polar orthorhombic (Pca21) Hf0.5Zr0.5O2 with Gd on 12.5% of the cation sites and compensating vacancies on 3.12% of the O sites, clamped to the polar phase's (001) plane at +2% biaxial strain, in its own lowest orientation, one quasi-random Hf14Zr14Gd4O62 cell / r2SCAN+rVV10 / effective coordination number of O 3.3 / mean bond length of O 2.152 Å
tetragonal (P42/nmc) phase of Hf₀.₅Zr₀.₅O₂ doped with Li on 6.25% of cation sites, with 4.69% of the O sites vacant for charge compensation, unstressed, disorder represented by a single Hf₁₅Zr₁₅Li₂O₆₁ quasirandom cell / r2SCAN+rVV10 (remark: the tetragonal cell is distorted, and is tetragonal only on average; nearer to cubic than to tetragonal) / effective coordination number of O 3.5 / mean bond length of O 2.137 Å
HfO₂ in the tetragonal P42/nmc phase with 3.12% strontium and 6.25% tantalum substitution on the cation sublattice, unstressed, disorder represented by a single Hf₂₉Ta₂SrO₆₄ quasirandom cell / r2SCAN+rVV10 (remark: the tetragonal cell is distorted, and is tetragonal only on average) / effective coordination number of O 3.3 / mean bond length of O 2.131 Å
(Sc,W)-codoped HfO₂ in the non-polar Pbcn phase, with Sc on 6.25% and W on 3.12% of cation sites, unstressed, disorder represented by a single Hf₂₉Sc₂WO₆₄ quasirandom cell / r2SCAN+rVV10 / effective coordination number of O 2.9 / mean bond length of O 2.070 Å
antipolar orthorhombic (Pbca) Hf₀.₂₅Zr₀.₇₅O₂ doped with 3.12 cat.% Ba, charge-compensated by oxygen vacancies on 1.56% of the O sites, unstressed, disorder represented by a single Zr₂₄Hf₇BaO₆₃ quasirandom cell / r2SCAN+rVV10 / effective coordination number of O 3.3 / mean bond length of O 2.141 Å
polar o-Hf₀.₅Zr₀.₅O₂ with 6.25% of the cations replaced by Er and 1.56% of the O sites left vacant as compensation, in-plane lattice fixed to the polar phase's (111) plane at -2% biaxial strain, most stable orientation of this phase, one Hf₁₅Zr₁₅Er₂O₆₃ special quasirandom structure / r2SCAN+rVV10 / effective coordination number of O 3.4 / mean bond length of O 2.126 Å
monoclinic (P21/c) Hf0.25Zr0.75O2 with La on 6.25% of the cation sites and compensating vacancies on 1.56% of the O sites, stress-free, one quasi-random Zr23Hf7La2O63 cell / r2SCAN+rVV10 / effective coordination number of O 3.4 / mean bond length of O 2.145 Å
Li/In co-doped zinc-blende ZnO (25% Li and 25% In, as fractions of cation sites), unstressed, disorder represented by a single Zn₂₄Li₁₂In₁₂O₄₈ quasirandom cell / r2SCAN+rVV10 / effective coordination number of O 3.9 / mean bond length of O 1.995 Å
non-polar orthorhombic (Pbcn) Hf0.5Zr0.5O2 with Ti on 12.5% of the cation sites, clamped to the polar phase's (111) plane at +2% biaxial strain, in its own lowest orientation, one quasi-random Hf14Zr14Ti4O64 cell / r2SCAN+rVV10 / effective coordination number of O 2.9 / mean bond length of O 2.076 Å
polar orthorhombic (Pca21) ZrO2 with Al on 3.12% of the cation sites and V on 3.12% of the cation sites, stress-free, one quasi-random Zr30AlVO64 cell / r2SCAN+rVV10 / effective coordination number of O 3.2 / mean bond length of O 2.113 Å
Na/B co-doped zinc-blende ZnO (4.17% Na and 4.17% B, as fractions of cation sites), unstressed, disorder represented by a single Zn₄₄Na₂B₂O₄₈ quasirandom cell / r2SCAN+rVV10 / effective coordination number of O 3.5 / mean bond length of O 1.887 Å
antipolar orthorhombic Pbca HfO₂ with cation fractions of 9.38% lanthanum and 9.38% phosphorus, unstressed, disorder represented by a single Hf₂₆La₃P₃O₆₄ quasirandom cell / r2SCAN+rVV10 / effective coordination number of O 2.7 / mean bond length of O 2.022 Å
antipolar orthorhombic (Pbca) Hf0.5Zr0.5O2 with Ba on 3.12% of the cation sites and compensating vacancies on 1.56% of the O sites, clamped to the polar phase's (111) plane at -1% biaxial strain, in its own lowest orientation, one quasi-random Zr16Hf15BaO63 cell / r2SCAN+rVV10 / effective coordination number of O 3.3 / mean bond length of O 2.132 Å
Sr-doped t-Hf₀.₅Zr₀.₅O₂ (P42/nmc) with 3.12% cation substitution, 1.56% charge-compensating and 3.12% uncompensated O vacancies per O site, unstressed, disorder represented by a single Zr₁₆Hf₁₅SrO₆₁ quasirandom cell / r2SCAN+rVV10 (remark: the tetragonal cell is distorted, and is tetragonal only on average) / effective coordination number of O 3.4 / mean bond length of O 2.146 Å
HfO₂ in the tetragonal P42/nmc phase with 6.25% yttrium and 6.25% phosphorus substitution on the cation sublattice, unstressed, disorder represented by a single Hf₂₈Y₂P₂O₆₄ quasirandom cell / r2SCAN+rVV10 (remark: the tetragonal cell is distorted, and is tetragonal only on average) / effective coordination number of O 3.0 / mean bond length of O 2.057 Å